Computed values

At the transition-state theory on r²SCAN+rVV10 level, H2 adsorbed on amorphous TiO2 with 4.1 OH per nm², carrying the product of O-H* + Ru(EtCp)2 → O-Ru(EtCp)* + EtCpH (1.46 nm² cell) (remark: not checked against measurements; includes a rearrangement of the surface; one patch of a glass that a learned potential made; the adsorbed molecule has a nearly broken bond) shows a log10 of the rate constant for non-dissociative desorption in s⁻¹ at 150 °C of 12.6.